We ran r²SCAN on r²SCAN+rVV10 geometries on a free-standing rock-salt (Fm-3m) GaN(100) slab with 8 cation layers (2×2 cell, with 3 H2O taken up on each face per 36 Å² cell) (remark: not checked against measurements) and found that its energy of the crystal that it was cut from relative to the bulk wurtzite (P63mc) phase is 929.5 meV per cation.